Q: What does PBEsol give for Al8CoCr2Fe (I4/mmm) (remark: not the ground state)?
A: The minimum optical phonon frequency ω_min at the Γ point (imaginary modes negative) is 136.2 cm^-1.

Task: estimate the PET-OMAD-S (machine-learned potential) result for AuTa4 (Fmmm) (biaxially strained by -3% in the (010) plane, cell otherwise fixed).
Answer: minimum optical phonon frequency ω_min at the Γ point (imaginary modes negative) 36.12 cm^-1

Task: estimate the SOGGA result for KLaRbTe4Y (P2/m) (biaxially strained by +1.6% in the (001) plane, cell otherwise fixed).
Answer: minimum optical phonon frequency ω_min at the Γ point (imaginary modes negative) 44.78 cm^-1

Task: estimate the PET-OMat-S (machine-learned potential) result for CRh2RuY (P4/mmm).
Answer: minimum optical phonon frequency ω_min at the Γ point (imaginary modes negative) 114.2 cm^-1

Task: estimate the rigid-ion Morse (force field) result for MgSiO3 (magnesium metasilicate) (R32).
Answer: minimum optical phonon frequency ω_min at the Γ point (imaginary modes negative) 177.8 cm^-1

Task: estimate the r2SCAN result for CuInS3Sn (P21/m).
Answer: minimum optical phonon frequency ω_min at the Γ point (imaginary modes negative) 27.19 cm^-1

Task: estimate the r2SCAN result for CrHfPt4 (Pmmm) (lattice parameters set to HfMoPt4 values) (remark: doubtful).
Answer: minimum optical phonon frequency ω_min at the Γ point (imaginary modes negative) 47.40 cm^-1

Task: estimate the PBEsol result for Al2CaNiZn (I4mm) (lattice parameters set to SrNiZnAl2 values).
Answer: minimum optical phonon frequency ω_min at the Γ point (imaginary modes negative) 113.1 cm^-1

Q: What does PBEsol give for Al3Ir2 (I4/mmm)?
A: The minimum optical phonon frequency ω_min at the Γ point (imaginary modes negative) is 112.6 cm^-1.

Task: estimate the r2SCAN result for C11b HfPd2.
Answer: minimum optical phonon frequency ω_min at the Γ point (imaginary modes negative) 133.0 cm^-1

Q: What does PBEsol give for LiRhSbY (F-43m)?
A: The minimum optical phonon frequency ω_min at the Γ point (imaginary modes negative) is 136.3 cm^-1 and the birefringence (ne − no) is 0.000.

Task: estimate the SevenNet-0 (machine-learned potential) result for AsCdCs (P4/nmm).
Answer: minimum optical phonon frequency ω_min at the Γ point (imaginary modes negative) 32.27 cm^-1